{"formula": "Ti substituting for Hf at the (011) twin boundary in monoclinic HfO2", "case": "substituting on the most open Hf site, charge 0, one solute atom per 1.13 nm²", "xc": "DFT (r2SCAN)", "remark": "not checked against measurements", "segregation energy from a substitutional site in bulk HfO2 (negative if bound) [eV]": -0.42}